Simulation summary

At the LDA level, As(Se) (site 5 of 7) in ordered SnS0.25Se1.75 (P3m1) (1/21 substitution) (remark: doubtful) shows a net spin moment of the cell of 0.000 μB and a largest spin moment on one atom of 0.000 μB.